DFT results

* monoclinic Ge6SnC in Cm: DFT (PBEsol) ρ_calc 5.629 g/cc, avg. NN distance rNN 2.262 Å, a-axis lattice constant 6.736 Å, b lattice parameter 11.70 Å, c lattice constant 12.73 Å, conventional unit cell angle β 90.71 degrees